Computed values

When MoO2Cl2 adsorbed on a full inhibitor layer of butanoic acid (bound by nPrCOOH + OH* → C4H7O2* + H2O; 3.4 per nm²) on amorphous SiO2 with 4.1 OH per nm² (1.45 nm² cell) is calculated with rev-vdW-DF2//r2SCAN+rVV10 (remark: not checked against measurements; one patch of a glass that a learned potential made; the slab has a lower form), the adsorption energy of the intact molecule, negative when bound is -0.63 eV.
When (cyclopentadienyl)tris(dimethylamido)hafnium adsorbed on a full inhibitor layer of butyltrihydroxysilane (bound by Si(nBu)(OH)3 + NH2* → SiC4H11O3* + NH3; 3.4 per nm²) on a-Si₃N₄ with 4.3 NH₂/nm² and 4.3 NH/nm² (1.16 nm² cell) is calculated with optB88-vdW//r2SCAN+rVV10 (remark: not checked against measurements; one patch of a glass that a learned potential made; the slab has a lower form), the adsorption energy of the intact molecule, negative when bound is -1.04 eV.
We ran r2SCAN+rVV10 on SiH3(NSi2H6) adsorbed on a full inhibitor layer of (dimethylamino)trimethylsilane (bound by SiMe3(NMe2) → SiC5H14N* + ½ H2; 2.0 per nm²), less one molecule per cell, on clean W(110) (1.48 nm² cell) (remark: not checked against measurements) and found that its adsorption energy of the intact molecule, negative when bound is -6.86 eV.